First-principles data

compound	symmetry	case	theory	remark	result
Cu2HgGeTe3Se	Cm	-	r²SCAN+rVV10	-	K0 57 GPa
Zn2SiS4	No. 82	(0 0 1)-oriented surface	r²SCAN	-	surface energy σ 0.62 J/m2
Bi3Te2Se2	No. 166	-	r²SCAN+rVV10	-	V/N 31.8 A^3/atom
Pd13Zn3	No. 38	-	r²SCAN	-	spectral bandwidth of optical hyperbolicity 0.00 eV; chroma C* 5; L* colour parameter 84; CIELAB a* 1; b* 5; minimum principal-axis plasma energy ħω_p,min 4.22 eV
Sc2AsTe	No. 166	-	r²SCAN	-	spectral width of the transparent region above the lowest plasmon frequency 0.00 eV; spectral bandwidth of optical hyperbolicity 0.36 eV; chroma C* 1; L* colour parameter 63; CIELAB a* 0.00; b* -1
InSb3Se6	No. 160	-	HSE06+D3	-	calculated energy band gap 0.36 eV
Pd6Ag3Ge	P21/m	(31-1) surface	r²SCAN	-	surface energy σ 1.23 J/m2
antiperovskite Ca3BiN	Pm-3m	-	HSE06	-	calculated direct band gap 1.05 eV; calculated E_gap with SO coupling 0.63 eV; density ρ 4.88 g cm⁻³; energy above the convex hull of competing phases -135 meV per atom
BiTiNbO6	No. 33	-	HSEsol	-	V/N 11.9 A^3/atom
Cu3PSe2S2	No. 31	-	r²SCAN	-	net spin moment 0.00 μ_B/atom
TaMnGe	No. 189	-	Meep, on r²SCAN	-	dense-line contrast of the mask 96.5 %; mask ΔBF between two pitches 5.2 nm
GaAlSb2	I-42d	-	HSE06	-	calculated direct band gap 1.48 eV
Ca5CuPb3	P63/mcm	(11-22) surface	PBEsol	-	work function 3.15 eV
SiTe2 (silicon ditelluride)	No. 122	(1 0 1)-oriented surface	r²SCAN+rVV10	-	surface energy σ 0.50 J/m2
TbCu4Al8	No. 139	-	r²SCAN	4f moments left out	net spin moment 0.00 μ_B/atom
AgCd2GaO4	No. 121	-	HSE06	-	calculated energy band gap 1.08 eV